cesium potassium chloride (CsKCl2) [Cmcm]
functional: revPBE+D3(BJ)
average electron effective mass: 0.45 m_0

magnesium zinc selenide (MgZnSe2) [R3m]
functional: DFT (PBE)
computed minimum vertical band gap: 1.553 eV

NaLiMn3O7 [Fmmm]
functional: DFT (r2SCAN)
largest local magnetic moment (spin contribution): 2.900 μ_B

tin telluride (SnTe2) [Fd-3m]
functional: PET-OMat-S (machine-learned potential)
atomic volume: 33.2 Å3/atom

GaAlN2 [P3m1]
functional: DFT (PBE)
E − E(Cm order, 56% unlike pairs): 3.937 meV per atom

SnSiSSe3 [P3m1]
functional: PBE0@PBE
computed minimum vertical band gap: 2.406 eV

CdTiNSb [P3m1]
functional: PET-OMat-S (machine-learned potential)
lowest optical-branch frequency at the BZ center (negative for an imaginary mode): 55.16 cm^-1

W-Zr compound W9Zr [P-6m2]
functional: PET-MAD-S 1.6 (machine-learned potential)
lowest optical-branch frequency at the BZ center (negative for an imaginary mode): -43.81 cm^-1

ZnSiPAs [R3m]
functional: PET-MAD-S 1.6 (machine-learned potential)
remark: without LO-TO splitting
maximum zone-center phonon frequency (no LO-TO splitting): 458 cm^-1

Fe4Co3Pt [Im-3m]
functional: EAM (force field)
remark: without LO-TO splitting
maximum zone-center phonon frequency (no LO-TO splitting): 322 cm^-1

W2Mo2S7Se [Cm], +0.5% [001] uniaxial strain
functional: PBE+D3(BJ)
strain energy per atom: 0.247 meV per atom
uniaxial stress (+ tensile, − compressive): 1.089 GPa

tin cadmium selenide (SnCdSe2) [P4/mmm], -2.4% [001] uniaxial strain
functional: DFT (r2SCAN)
average DOS within approximately ±0.2 eV of the Fermi level: 0.164 states/eV per atom
strain energy per atom: 5.936 meV per atom
uniaxial stress (+ tensile, − compressive): -3.238 GPa